{"compound": "low-density non-crystalline InGaZnO₄ (mass density 4.75 g/cm³)", "system": "Ga atom (bonded to 4 O at 1.78 to 1.86 Å), pristine structure from quench run 1", "method": "LAK on r2SCAN geometries", "remark": "such values missed their lab check; a learned potential made the glass; the sign means little, as η is near 1", "C_Q (e²qQ/h) of ⁷¹Ga [MHz]": -13.6}